Simulation summary

Within PET-OMat-S (machine-learned potential), AlAgRu4Mo2 in #166 (remark: without LO-TO splitting) is found to have an ω_max(Γ) of 352 1/cm.

CdZn3O4 in R3m was studied in SevenNet-l3i5 (machine-learned potential) (remark: without LO-TO splitting), where its ω_max(Γ) equals 547 1/cm.

Within PBEsol, GaIn4NAs4 in #82 (remark: without LO-TO splitting) is found to have an ω_max(Γ) of 476 1/cm.

Within MACE-MPA-0 (machine-learned potential), In2CdSiN4 in #121 (at 5 GPa) (remark: without LO-TO splitting) is found to have an ω_max(Γ) of 754 1/cm.

stannite-type HgCu2GeS4 (-0.5% biaxial strain in the (110) plane) was studied in PBEsol (remark: without LO-TO splitting), where its ω_max(Γ) equals 371 1/cm.

Within PET-OMat-S+D3(BJ) (machine-learned potential), Na2GeMoN4 in #82 (remark: without LO-TO splitting) is found to have an ω_max(Γ) of 941 1/cm.

Ag3Ni2Rh in #123 was studied in MACE-MPA-0 (machine-learned potential) (remark: without LO-TO splitting), where its ω_max(Γ) equals 197 1/cm.

Within r2SCAN, ZnPt3O6 in #65 (remark: without LO-TO splitting) is found to have an ω_max(Γ) of 742 1/cm.

Within PET-MAD-S 1.6 (machine-learned potential), HfNa2BrI5 in #107 (remark: without LO-TO splitting) is found to have an ω_max(Γ) of 200 1/cm.

Within SevenNet-l3i5 (machine-learned potential), Ga2PtRhTi2 in #187 (+2.4% biaxial strain in the (0001) plane, other dimensions held) (remark: without LO-TO splitting) is found to have an ω_max(Γ) of 205 1/cm.

Within MACE-MPA-0 (machine-learned potential), CrVMoWC2 in #99 (on the lattice of NbMoVCrC2) (remark: without LO-TO splitting) is found to have an ω_max(Γ) of 635 1/cm.

Within HSE06, Nb2Zr3TiN6 in #187 (remark: without LO-TO splitting) is found to have an ω_max(Γ) of 682 1/cm.

cinnabar-type mercuric oxide was studied in rVV10 (remark: without LO-TO splitting), where its ω_max(Γ) equals 510 1/cm.

ScLaMg6 in #123 was studied in PBEsol (remark: without LO-TO splitting), where its ω_max(Γ) equals 253 1/cm.

Al3MgBa in #119 (+1% uniaxial strain along [100]) was studied in HSE06 (remark: without LO-TO splitting), where its ω_max(Γ) equals 316 1/cm.

Within PET-MAD-S 1.6 (machine-learned potential), SnIn2Te5 in #1 (remark: without LO-TO splitting) is found to have an ω_max(Γ) of 185 1/cm.